Task: estimate the r2SCAN-D4//ωB97X-D3(BJ) result for the product complex (PC) for the ligand exchange WOF4(g) + SiH2Cl2(g) → WOClF3(g) + SiH2ClF(g) (total electron spin 0) (remark: not checked against measurements).
Answer: enthalpy at 298 K relative to the separated reactants -52.0 kJ/mol

Q: What does r2SCAN-D4//ωB97X-D3(BJ) give for the reactant complex of the gas-phase reaction Si(CH3)3(N(CH3)2) + Si(OH)2(OSiH3)2 → Si(CH3)3(OSi(OH)(OSiH3)2) + HN(CH3)2 (singlet; second reactant: a molecular model of a geminal silanol; surface modeled: silica) (remark: not checked against measurements)?
A: The enthalpy at 298 K relative to the separated reactants is -51.9 kJ/mol.

Q: What does PW6B95-D3(BJ)//ωB97X-D3(BJ) give for the entrance-channel complex of the gas-phase NbCl5 + Al(C2H5)3 → Nb(C2H5)Cl4 + Al(C2H5)2Cl exchange reaction (total electron spin 0) (remark: not checked against measurements)?
A: The enthalpy at 298 K relative to the separated reactants is -47.2 kJ/mol.

Q: What does PBE0-D3(BJ)//ωB97X-D3(BJ) give for the TaBr5···CH3OH precursor complex on the gas-phase protolysis pathway to Ta(CH3O)Br4 + HBr (total electron spin 0) (remark: not checked against measurements)?
A: The enthalpy at 298 K relative to the separated reactants is -78.2 kJ/mol.

Task: estimate the ωB97M-V//ωB97X-D3(BJ) result for the product complex of the gas-phase silylation Ir(EtCp)(cod) + SiH4 → Ir(SiH3)(cod) + EtCpH (singlet; EtCpH: 1-ethylcyclopentadiene, cod: 1,5-cyclooctadiene) (remark: not checked against measurements).
Answer: enthalpy at 298 K relative to the separated reactants -12.5 kJ/mol

Q: What does PBE0-D3(BJ)//ωB97X-D3(BJ) give for the product complex of the gas-phase reaction Mo(N(CH3)2)4 + SiH3NHSiH3 → Mo(N(SiH3)2)(N(CH3)2)3 + HN(CH3)2 (singlet; second reactant: a molecular model of an imide bridge; surface modeled: silicon nitride) (remark: not checked against measurements)?
A: The enthalpy at 298 K relative to the separated reactants is -23.1 kJ/mol.

Task: estimate the PBE0-D3(BJ)//ωB97X-D3(BJ) result for the gas-phase association complex of HfI4 and B(OH)(OSiH3)2 preceding formation of Hf(OB(OSiH3)2)I3 with loss of HI (singlet; second reactant: a molecular model of boron's hydroxyl; surface modeled: silica) (remark: not checked against measurements).
Answer: enthalpy at 298 K relative to the separated reactants -50.1 kJ/mol

Q: What does PBE0-D3(BJ)//ωB97X-D3(BJ) give for the product complex of the gas-phase ligand exchange Ir(acac)(CO)2 + BH3 → IrH(CO)2 + BH2OC(CH3)(CHC(CH3)(O)) (singlet; acac: acetylacetonate) (remark: not checked against measurements)?
A: The enthalpy at 298 K relative to the separated reactants is -121.6 kJ/mol.

Task: estimate the PBE0-D3(BJ)//ωB97X-D3(BJ) result for the entrance-channel complex of SiCl3(CH2CH2CH3)(g) + Si(OH)2(OSiH3)2(g) → Si(OH)(OSiH3)2(OSiCl2(CH2CH2CH3))(g) + HCl(g) (singlet; second reactant: a molecular model of a geminal silanol; surface modeled: silica) (remark: not checked against measurements).
Answer: enthalpy at 298 K relative to the separated reactants -26.6 kJ/mol

Task: estimate the r2SCAN-D4//ωB97X-D3(BJ) (ωB97X-V for some structures) result for the product complex (PC) for the ligand exchange WCl5(g) + Zn(C2H5)2(g) → W(C2H5)Cl4(g) + Zn(C2H5)Cl(g) (multiplicity = 2) (remark: not checked against measurements; strong spin-orbit coupling is left out).
Answer: enthalpy at 298 K relative to the separated reactants -147.0 kJ/mol

Task: estimate the ωB97M-V//ωB97X-D3(BJ) result for the reactant-side complex (HfI4 + SiCl(OSiH3)3 → HfClI3 + SiI(OSiH3)3, gas phase) (singlet; second reactant: a molecular model of a chloride; surface modeled: silica) (remark: not checked against measurements).
Answer: enthalpy at 298 K relative to the separated reactants -44.5 kJ/mol

Task: estimate the PW6B95-D3(BJ)//ωB97X-D3(BJ) result for the reactant complex of the gas-phase oxidative addition Ru(C2H5)Cp(CO) + Si2H6 → Ru(C2H5)(SiH3)2Cp(CO) (total electron spin 0) (remark: not checked against measurements).
Answer: enthalpy at 298 K relative to the separated reactants -91.7 kJ/mol